Simulation summary

Task: estimate the DFT-HSE06 result for P on Si's site next to interstitial O in alpha-quartz SiO2 (space group P3221) (in its lowest form at each charge) (remark: the supercell may bias an open shell's anisotropy; not checked against measurements).
Answer: ε(0/-1) − E_VBM at ΔV/V = -1.5% (hydrostatic) 3.156 eV, ε(0/-1) − E_VBM at ΔV/V = +1.5% (hydrostatic) 3.084 eV, (0/-1) charge transition level above the VBM at -2% biaxial strain in the (001) plane 3.360 eV, (0/-1) charge transition level above the VBM at +2% biaxial strain in the (001) plane 2.869 eV, thermodynamic transition level (0/-1) relative to the valence band maximum, uniaxial stress along [100] giving -1% strain, energetically preferred orientation 3.178 eV and thermodynamic transition level (0/-1) relative to the valence band maximum, uniaxial stress along [100] giving +1% strain, energetically preferred orientation 3.051 eV